DFT results

Within r²SCAN, tetragonal La2MnPd4As3 in P-4m2, tetragonal is found to have a PDOS(EF) of lanthanum 5d orbitals per eV per atom of La of 0.62, a PDOS(EF) of lanthanum 4f orbitals per eV per atom of La of 0.096, a PDOS(EF) of manganese 3d orbitals per eV per atom of Mn of 0.29, a PDOS(EF) of palladium 4d orbitals per eV per atom of Pd of 0.23, a PDOS(EF) of arsenic 4s orbitals per eV per atom of As of 0.025 and a PDOS(EF) of arsenic 4p orbitals per eV per atom of As of 0.34.
orthorhombic Rb2Tl2Cl5 in Ima2, orthorhombic was studied in r2SCAN+rVV10, where its PDOS(EF) of thallium 6s orbitals per eV per atom of Tl equals 0.22, its PDOS(EF) of thallium 6p orbitals per eV per atom of Tl equals 0.029 and its PDOS(EF) of chlorine 3p orbitals per eV per atom of Cl equals 0.096.
SrRh2GaSi in P4/nmm was studied in r²SCAN, where its PDOS(EF) of strontium 4d orbitals per eV per atom of Sr equals 0.32, its PDOS(EF) of rhodium 4d orbitals per eV per atom of Rh equals 0.35, its PDOS(EF) of gallium 4s orbitals per eV per atom of Ga equals 0.065, its PDOS(EF) of gallium 4p orbitals per eV per atom of Ga equals 0.42 and its PDOS(EF) of silicon 3p orbitals per eV per atom of Si equals 0.27.
rhombohedral Tl3MnSc3S8 in R-3m, rhombohedral was studied in r²SCAN, where its PDOS(EF) of thallium 6s orbitals per eV per atom of Tl equals 0.006, its PDOS(EF) of thallium 6p orbitals per eV per atom of Tl equals 0.008, its PDOS(EF) of manganese 3d orbitals per eV per atom of Mn equals 0.095, its PDOS(EF) of scandium 3d orbitals per eV per atom of Sc equals 0.006 and its PDOS(EF) of sulfur 3p orbitals per eV per atom of S equals 0.026.
La2Fe3CoSi4 in P-4m2 was studied in r²SCAN, where its PDOS(EF) of lanthanum 5d orbitals per eV per atom of La equals 0.48, its PDOS(EF) of lanthanum 4f orbitals per eV per atom of La equals 0.056, its PDOS(EF) of iron 3d orbitals per eV per atom of Fe equals 0.75, its PDOS(EF) of cobalt 3d orbitals per eV per atom of Co equals 0.59 and its PDOS(EF) of silicon 3p orbitals per eV per atom of Si equals 0.15.
Within r²SCAN, orthorhombic V3Ir5 in Amm2, orthorhombic is found to have a PDOS(EF) of vanadium 3d orbitals per eV per atom of V of 0.70 and a PDOS(EF) of iridium 5d orbitals per eV per atom of Ir of 0.31.
tetragonal CaPdAu6 in P4/mmm, tetragonal was studied in r²SCAN, where its PDOS(EF) of calcium 3d orbitals per eV per atom of Ca equals 0.24, its PDOS(EF) of palladium 4d orbitals per eV per atom of Pd equals 0.29 and its PDOS(EF) of gold 5d orbitals per eV per atom of Au equals 0.11.
orthorhombic Mg3Ni6Si5 in Pmmn, orthorhombic was studied in r²SCAN, where its PDOS(EF) of nickel 3d orbitals per eV per atom of Ni equals 0.58 and its PDOS(EF) of silicon 3p orbitals per eV per atom of Si equals 0.47.
rhombohedral Ag6Ga2Al3 in R-3m, rhombohedral was studied in r²SCAN, where its PDOS(EF) of silver 4d orbitals per eV per atom of Ag equals 0.058, its PDOS(EF) of gallium 4s orbitals per eV per atom of Ga equals 0.12, its PDOS(EF) of gallium 4p orbitals per eV per atom of Ga equals 0.34 and its PDOS(EF) of aluminum 3p orbitals per eV per atom of Al equals 0.30.
orthorhombic ordered Hf0.5Zr0.5Nb in Cmm2, orthorhombic was studied in r²SCAN, where its PDOS(EF) of hafnium 5d orbitals per eV per atom of Hf equals 1.28, its PDOS(EF) of zirconium 4d orbitals per eV per atom of Zr equals 1.26 and its PDOS(EF) of niobium 4d orbitals per eV per atom of Nb equals 1.10.
monoclinic ScPd4Sn in C2/m, monoclinic was studied in r²SCAN, where its PDOS(EF) of scandium 3d orbitals per eV per atom of Sc equals 0.42, its PDOS(EF) of palladium 4d orbitals per eV per atom of Pd equals 0.24, its PDOS(EF) of tin 5s orbitals per eV per atom of Sn equals 0.095 and its PDOS(EF) of tin 5p orbitals per eV per atom of Sn equals 0.54.
Within r²SCAN, tetragonal Ti2MoRu in P4/mmm, tetragonal is found to have a PDOS(EF) of titanium 3d orbitals per eV per atom of Ti of 0.73, a PDOS(EF) of molybdenum 4d orbitals per eV per atom of Mo of 0.99 and a PDOS(EF) of ruthenium 4d orbitals per eV per atom of Ru of 0.45.
Sr2Tc2Ge2N in C2/m was studied in r²SCAN, where its PDOS(EF) of strontium 4d orbitals per eV per atom of Sr equals 0.25, its PDOS(EF) of technetium 4d orbitals per eV per atom of Tc equals 0.89, its PDOS(EF) of germanium 4s orbitals per eV per atom of Ge equals 0.038, its PDOS(EF) of germanium 4p orbitals per eV per atom of Ge equals 0.23 and its PDOS(EF) of nitrogen 2p orbitals per eV per atom of N equals 0.078.
Within r²SCAN, monoclinic Ca2Fe2CP2 in C2/m, monoclinic is found to have a PDOS(EF) of calcium 3d orbitals per eV per atom of Ca of 0.12, a PDOS(EF) of iron 3d orbitals per eV per atom of Fe of 0.42, a PDOS(EF) of carbon 2p orbitals per eV per atom of C of 0.087 and a PDOS(EF) of phosphorus 3p orbitals per eV per atom of P of 0.15.
Within r²SCAN, TaPd5Au2 in I4/mmm is found to have a PDOS(EF) of tantalum 5d orbitals per eV per atom of Ta of 0.56, a PDOS(EF) of palladium 4d orbitals per eV per atom of Pd of 0.21 and a PDOS(EF) of gold 5d orbitals per eV per atom of Au of 0.14.
Mg2Co3 in C2/m was studied in r²SCAN, where its PDOS(EF) of cobalt 3d orbitals per eV per atom of Co equals 0.80.
Within r2SCAN+U, YbCu3Fe4O12 in Im-3 is found to have a PDOS(EF) of ytterbium 5d orbitals per eV per atom of Yb of 0.006, a PDOS(EF) of ytterbium 4f orbitals per eV per atom of Yb of 2.40, a PDOS(EF) of copper 3d orbitals per eV per atom of Cu of 0.034, a PDOS(EF) of iron 3d orbitals per eV per atom of Fe of 0.11 and a PDOS(EF) of oxygen 2p orbitals per eV per atom of O of 0.16.
Within r²SCAN, orthorhombic TiCrMn in Imma, orthorhombic is found to have a PDOS(EF) of titanium 3d orbitals per eV per atom of Ti of 0.42, a PDOS(EF) of chromium 3d orbitals per eV per atom of Cr of 0.61 and a PDOS(EF) of manganese 3d orbitals per eV per atom of Mn of 0.48.
Within r²SCAN, tetragonal Ca4In3Sn in P4/mmm, tetragonal is found to have a PDOS(EF) of calcium 3d orbitals per eV per atom of Ca of 0.29, a PDOS(EF) of indium 5s orbitals per eV per atom of In of 0.051, a PDOS(EF) of indium 5p orbitals per eV per atom of In of 0.47, a PDOS(EF) of tin 5s orbitals per eV per atom of Sn of 0.051 and a PDOS(EF) of tin 5p orbitals per eV per atom of Sn of 0.48.
Within r²SCAN, cubic LiCu3MnSe4 in P-43m, cubic is found to have a PDOS(EF) of copper 3d orbitals per eV per atom of Cu of 0.35, a PDOS(EF) of manganese 3d orbitals per eV per atom of Mn of 0.50 and a PDOS(EF) of selenium 4p orbitals per eV per atom of Se of 0.49.
cubic NiRhAuSn in F-43m, cubic was studied in r²SCAN, where its PDOS(EF) of nickel 3d orbitals per eV per atom of Ni equals 0.87, its PDOS(EF) of rhodium 4d orbitals per eV per atom of Rh equals 0.91, its PDOS(EF) of gold 5d orbitals per eV per atom of Au equals 0.11, its PDOS(EF) of tin 5s orbitals per eV per atom of Sn equals 0.041 and its PDOS(EF) of tin 5p orbitals per eV per atom of Sn equals 0.40.
orthorhombic Zr5Rh6In in Immm, orthorhombic was studied in r²SCAN, where its PDOS(EF) of zirconium 4d orbitals per eV per atom of Zr equals 0.73, its PDOS(EF) of rhodium 4d orbitals per eV per atom of Rh equals 0.50, its PDOS(EF) of indium 5s orbitals per eV per atom of In equals 0.050 and its PDOS(EF) of indium 5p orbitals per eV per atom of In equals 0.38.
orthorhombic Y6AlS4 in Cmcm, orthorhombic was studied in r²SCAN, where its PDOS(EF) of yttrium 4d orbitals per eV per atom of Y equals 0.73, its PDOS(EF) of aluminum 3p orbitals per eV per atom of Al equals 0.22 and its PDOS(EF) of sulfur 3p orbitals per eV per atom of S equals 0.053.
Mg2Ag3Zn in Cmmm was studied in r²SCAN, where its PDOS(EF) of silver 4d orbitals per eV per atom of Ag equals 0.026 and its PDOS(EF) of zinc 3d orbitals per eV per atom of Zn equals 0.004.